Simulation summary

r²SCAN gives the (11-20) surface plane of Mn-Co compound Mn3Co2 (R-3m) a surface energy per unit area of 2.2 J/m².